First-principles data

According to RPA@r2SCAN, NiRhAl4 in Cmmm has an E_form of -0.58 eV atom⁻¹.
At the DFT (r2SCAN) level, Sr2Ni4Mg3Zn3 in Cmmm shows an E_form of -0.10 eV atom⁻¹.
According to DFT-PBEsol, KGaSiS4 in I-4 has an E_form of -0.88 eV atom⁻¹.
At the PBEsol+D3(BJ) level, Li2GeSe3 in Cm (remark: doubtful: it includes the strain energy of another functional's geometry) shows an E_form of -0.62 eV atom⁻¹.
At the hybrid DFT (HSE06) level, VCo5Al2 in R-3m (remark: doubtful: it includes the strain energy of another functional's geometry) shows an E_form of -0.21 eV atom⁻¹.
According to DFT-PBEsol, InYS2 in Cmme has an E_form of -1.26 eV atom⁻¹.
At the WC level, RbLiWO4 in P31c (remark: doubtful: it includes the strain energy of another functional's geometry) shows an E_form of -2.26 eV atom⁻¹.
At the vdW-DF3-opt1 level, Ge5STe4 in Imm2 (remark: doubtful: it includes the strain energy of another functional's geometry) shows an E_form of -0.09 eV atom⁻¹.